Simulation summary

According to DFT (r2SCAN), a neutral Al vacancy in TaNi13Pd2Al4 (space group P4_2/m, tetragonal) (in the aluminum-rich limit) has a formation energy of 3.5 eV.
At the r²SCAN+rVV10 level, a neutral Te vacancy in K12Hg2BiTe5 (space group R3m, rhombohedral) (in the tellurium-rich limit) shows a formation energy of 3.9 eV.
At the DFT (r2SCAN) level, a neutral Ga vacancy in AuGaO2 (space group P6_3/mmc, hexagonal) (in the gallium-rich limit) shows a formation energy of 5.0 eV.
At the DFT (r2SCAN) level, a neutral N vacancy in BeAl2SiN4 (space group I-4) (N-rich) shows a formation energy of 6.0 eV.
According to DFT (r2SCAN), a neutral La vacancy in NaCaLa4Pt6As6 (space group R-3, rhombohedral) (in the lanthanum-rich limit) has a formation energy of 5.7 eV.
At the DFT (r2SCAN) level, a neutral O vacancy in NaLiAl2O4 (space group P2/m) (O-rich) shows a formation energy of 7.3 eV.
According to r²SCAN+U, a neutral Ni vacancy in Ni5MnO6 (space group P-3m1) (Ni-rich) has a formation energy of 1.9 eV.
At the DFT (r2SCAN) level, a neutral In vacancy in Y2Au2In (space group P4/mbm) (In-rich) shows a formation energy of 2.2 eV.
At the DFT (r2SCAN) level, a neutral Cd vacancy in Cd3Zn4Al4Se12 (space group P1, triclinic) (in the cadmium-rich limit) shows a formation energy of 0.6 eV.
At the DFT (r2SCAN) level, a neutral N vacancy in CoW3N6 (space group Cm, monoclinic) (in the nitrogen-rich limit) shows a formation energy of 0.2 eV.
At the DFT (r2SCAN) level, a neutral O vacancy in NaTlCu12Al16Th2O48 (space group Cmmm) (O-rich) shows a formation energy of 2.4 eV.
According to r²SCAN+rVV10, a neutral vanadium vacancy in patronite VS4 (in the vanadium-rich limit) has a formation energy of 4.3 eV.
At the DFT (r2SCAN) level, a neutral O vacancy in Sc7Ga(AsO4)8 (space group I-42m, tetragonal) (in the oxygen-rich limit) shows a formation energy of 2.3 eV.
At the DFT (r2SCAN) level, a neutral Zn vacancy in ZnHf3N2 (space group P6_3/mmc, hexagonal) (in the zinc-rich limit) shows a formation energy of 2.2 eV.
At the DFT (r2SCAN) level, a neutral V vacancy in Ba6V12O35(O2) (space group P1) (V-rich) shows a formation energy of 9.4 eV.
At the r²SCAN+rVV10 level, a neutral Ba vacancy in Ba2PdH4 (space group I4/mmm) (Ba-rich) shows a formation energy of 3.8 eV.
At the DFT (r2SCAN) level, a neutral Ga vacancy in BaGa2Se4 (space group Cccm, orthorhombic) (in the gallium-rich limit) shows a formation energy of 4.3 eV.
According to DFT (r2SCAN), a neutral N vacancy in Ta3ZnN (space group Cmcm, orthorhombic) (in the nitrogen-rich limit) has a formation energy of 3.3 eV.
At the r²SCAN+rVV10 level, a neutral S vacancy in K3Sr16Sm5SbAsS22 (space group P1, triclinic) (in the sulfur-rich limit) shows a formation energy of 5.1 eV.
According to DFT (r2SCAN), a neutral Cu vacancy in rhombohedral perovskite LaCuO3 (in the copper-rich limit) has a formation energy of 4.0 eV.
At the DFT (r2SCAN) level, a neutral O vacancy in PbBAsO5 (space group P3_1, trigonal) (in the oxygen-rich limit) shows a formation energy of 1.8 eV.
According to DFT (r2SCAN), a neutral O vacancy in Ca2PbSnSi2O10 (space group P-1, triclinic) (in the oxygen-rich limit) has a formation energy of 2.2 eV.
At the DFT (r2SCAN) level, a neutral Ga vacancy in PtGa (space group P2_13, cubic) (in the gallium-rich limit) shows a formation energy of 1.9 eV.
According to DFT (r2SCAN), a neutral Se vacancy in Ba10As2Se7 (space group P2_1/c, monoclinic) (in the selenium-rich limit) has a formation energy of 5.0 eV.